* product complex of the gas-phase reaction Hf(N(CH3)2)3Cp + Si(NH2)4 → Hf(NHSi(NH2)3)(N(CH3)2)2Cp + HN(CH3)2, singlet; second reactant: a molecular model of an amino group; surface modeled: silicon nitride: ωB97X-D3(BJ) H-N distance (bond that the reaction forms) 1.02 Å, H-N Mayer bond order (bond that the reaction forms) 0.91
* transition state of the gas-phase addition Nb((CH3)3CN)(N(CH3)2)3 + NH3 → Nb((CH3)3CNH)(N(CH3)2)3(NH2), singlet path: ωB97X-D3(BJ) H-N distance (breaking bond) 1.37 Å, H-N Mayer bond order (breaking bond) 0.39, Nb-N distance (forming bond) 2.34 Å, Nb-N Mayer bond order (forming bond) 0.59, H-N distance (forming bond) 1.24 Å, H-N Mayer bond order (forming bond) 0.44
* gas-phase reaction Mo(CO)5 + cyclo[NHSiH2NHSiH2] → MoH(cyclo[NSiH2NHSiH2])(CO)5, second reactant: a molecular model of a silazane ring of two Si; surface modeled: silicon nitride: ωB97X-D3(BJ) H-N distance (broken bond, in the product) 3.69 Å, H-N Mayer bond order (broken bond, in the product) 0.02, Mo-H distance (new bond in the product) 1.72 Å, Mo-H Mayer bond order (new bond in the product) 0.68, Mo-N distance (new bond in the product) 2.12 Å, Mo-N Mayer bond order (new bond in the product) 0.69
* saddle point for the gas-phase VOCl3 + NH3 → V(NH2)(OH)Cl3 addition, singlet path: ωB97X-D3(BJ) H-N distance (breaking bond) 1.57 Å, H-N Mayer bond order (breaking bond) 0.19, V-N distance (forming bond) 2.03 Å, V-N Mayer bond order (forming bond) 0.91, H-O distance (forming bond) 1.08 Å, H-O Mayer bond order (forming bond) 0.64